DFT results

Cu$_3$Sn(0001) (P6$_3$/mmc) (8.4 Å film) was studied in LDA, where its density of electronic states g(E) within roughly 0.2 eV on either side of the Fermi level equals 0.273 states/eV per atom. The (0001) surface of dhcp Co (P63/mmc) (4.0 Å film) was studied in r2SCAN, where its density of electronic states g(E) within roughly 0.2 eV on either side of the Fermi level equals 0.602 states/eV per atom, its spin polarization around the Fermi energy equals -60.30 % and its largest atomic spin magnetic moment equals 1.838 Bohr magnetons. YMnAs$_2$(100) (P4/nmm) (3.9 Å film) was studied in r2SCAN, where its density of electronic states g(E) within roughly 0.2 eV on either side of the Fermi level equals 0.634 states/eV per atom, its spin polarization around the Fermi energy equals 4.88 % and its largest atomic spin magnetic moment equals 3.294 Bohr magnetons. Within r2SCAN, the (010) surface of CoNiGeSi (Pmc21) (11.8 Å film) is found to have a density of electronic states g(E) within roughly 0.2 eV on either side of the Fermi level of 0.352 states/eV per atom. Within PBE, the (110) surface of CrAu4 (I4/m) (13.8 Å film) is found to have a density of electronic states g(E) within roughly 0.2 eV on either side of the Fermi level of 0.470 states/eV per atom, a spin polarization around the Fermi energy of 32.73 % and a largest atomic spin magnetic moment of 3.408 Bohr magnetons. Within PW91, ScIrSi$_3$(100) (I4mm) (6.1 Å film) is found to have a density of electronic states g(E) within roughly 0.2 eV on either side of the Fermi level of 0.476 states/eV per atom. body-centered cubic niobium was studied in r²SCAN+SOC, where its density of electronic states g(E) within roughly 0.2 eV on either side of the Fermi level equals 1.449 states/eV per atom and its ⟨v$_F$⟩ equals 5.825 10⁵ m/s. W$_2$MoSi$_6$(001) (C2/m) (17.9 Å film) was studied in r2SCAN, where its density of electronic states g(E) within roughly 0.2 eV on either side of the Fermi level equals 0.286 states/eV per atom. The (001) surface of B20 RhGe (P213) (4.8 Å film) was studied in r2SCAN (remark: doubtful), where its density of electronic states g(E) within roughly 0.2 eV on either side of the Fermi level equals 0.270 states/eV per atom. Within PW91, a (001) surface slab of TaC (tantalum carbide) (about 13 Å thick) is found to have a density of electronic states g(E) within roughly 0.2 eV on either side of the Fermi level of 0.279 states/eV per atom. PdNiGe$_2$(100) (Pmn2$_1$) (5.2 Å film) was studied in PBEsol, where its density of electronic states g(E) within roughly 0.2 eV on either side of the Fermi level equals 0.431 states/eV per atom. PtPd$_2$Ni$_3$Si$_3$ (Amm2) was studied in r2SCAN, where its density of electronic states g(E) within roughly 0.2 eV on either side of the Fermi level equals 0.239 states/eV per atom.